Simulation summary

Compound & Functional & Remark & Result & experiment \\
\hline
Pd$_{13}$Te$_3$(100)/Cu(100) interface, fit 3 & r2SCAN+rVV10 & - & work of separation 3.10 J m⁻²; shortest interatomic distance across the interface 2.45 Å; contact potential difference (CPD) 0.161 eV & - \\
Ti$_3$SiC$_2$(0001)/LaTaO$_4$(001) interface & r2SCAN+rVV10 & - & shortest interatomic distance across the interface 1.91 Å; interface dipole Δ 1.86 eV & - \\
Pm-3m NbIr3(100) on P63mc MgTe(11-20) & r2SCAN+rVV10 with HSE06 band edges & this method failed a lab check: a barrier's change between two metals on one substrate & n-type Schottky barrier height 0.878 eV; p-type Schottky barrier height 2.24 eV & - \\
MgO(110) (rock salt structure) covered by Pb(111) & r2SCAN+rVV10 & this method failed a lab check: a work of adhesion's change between two substrates & work of separation 0.930 J m⁻²; work of adhesion (capped at twice the metal surface energy) 0.925 J m⁻²; wetting angle θ 8.85 ° & Pb on MgO: work of adhesion 0.57 J/m² ((100) face, solid metal particles, ultrahigh vacuum, adsorption calorimetry) \\
ZrSi$_2$(010)/Ti$_5$Si$_3$(0001) interface, fit 4 & r2SCAN+rVV10 & - & work of separation 4.00 J m⁻²; shortest interatomic distance across the interface 2.39 Å; contact potential difference (CPD) 1.83 eV & - \\
Cr on a-HfSiO$_4$ & DFT (r2SCAN) & a learned potential made the glass; this method failed a lab check: effective work function on HfO₂ & effective work function of the metal on the dielectric 4.17 eV & - \\
PtGe$_2$(101) deposited on AlSb(110) & r2SCAN+rVV10 with HSE06 band edges & this method failed a lab check: a barrier's change between two metals on one substrate & n-type Schottky barrier height 1.31 eV; p-type Schottky barrier height 0.244 eV & - \\
AlP(110)/Si(110) interface, fit 2 & r2SCAN+rVV10 & - & work of separation 2.04 J m⁻²; shortest interatomic distance across the interface 2.30 Å; interface dipole Δ -0.354 eV & - \\
vertical AlOCl/Mo$_{0.75}$W$_{0.25}$Se$_2$ heterostructure of monolayers & r2SCAN+rVV10 with HSE06 band edges & this method failed a lab check: barrier for holes & hole barrier from Mo$_{0.75}$W$_{0.25}$Se$_2$ into AlOCl 3.38 eV & - \\
CoGa$_3$(001) deposited on hexagonal CdS(10-10) & r2SCAN+rVV10 with HSE06 band edges & this method failed a lab check: a barrier's change between two metals on one substrate & n-type Schottky barrier height 0.136 eV; p-type Schottky barrier height 2.05 eV & - \\
I41/amd Sn(100) on Pnnm Pd2B(101), fit 3 & r2SCAN+rVV10 & - & work of separation 2.14 J m⁻²; shortest interatomic distance across the interface 2.62 Å; contact potential difference (CPD) -1.08 eV & - \\
LiI(100)/Y$_6$WO$_{12}$(11-20) interface & r2SCAN+rVV10 & - & work of separation 0.734 J m⁻²; shortest interatomic distance across the interface 1.79 Å; interface dipole Δ 1.18 eV & - \\
P63/mmc MoS2(0001) on P42/mnm SnO2(101) & r2SCAN+rVV10 & - & work of separation 0.450 J m⁻²; shortest interatomic distance across the interface 2.88 Å; interface dipole Δ -0.570 eV & - \\
Rh(100)/BaZrN$_2$(001) interface & r2SCAN+rVV10 & this method failed a lab check: work of separation & work of separation 1.54 J m⁻² & - \\
Pb(100)/bcc W(100) interface & r2SCAN+rVV10 & - & work of separation 3.09 J m⁻²; shortest interatomic distance across the interface 2.85 Å; contact potential difference (CPD) -0.558 eV & - \\
P21/m Ir4Si5(001) on Fm-3m Cu(100), fit 4 & r2SCAN+rVV10 & - & work of separation 3.13 J m⁻²; shortest interatomic distance across the interface 2.21 Å; contact potential difference (CPD) -0.0781 eV & - \\